Simulation summary

monoclinic Li6GeSi (P21/m) | r2SCAN+rVV10 | formation energy from the elements -0.29 eV atom⁻¹
orthorhombic InSI (indium sulfide iodide) (Pmmn) | r2SCAN+rVV10 | E_exf per unit area 13.2 meV/Å^2
Si3H2S (C2/m) | HSE06+D3 | calculated minimum vertical gap between the valence and conduction bands 1.88 eV | crystal density 1.80 g cm⁻³ | signed distance to the hull of all other phases (positive above) 105 meV per atom
rhombohedral CdZnGe2O6 (R3) | DFT-HSE06 | calculated VBM–CBM gap 3.82 eV
hexagonal CuSbTe2 (copper antimony ditelluride) (P63mc) | DFT-HSE06 | calculated VBM–CBM gap 0.84 eV
RbNa2Nb3O9 (P3c1) | r2SCAN+rVV10 | mean atomic volume 12.6 Å³/atom
LiNbS2 (R3m) | DFT-r2SCAN | calculated VBM–CBM gap 0.89 eV
Mg2SnS4 (Pnma) | DFT-r2SCAN | mean atomic volume 21.9 Å³/atom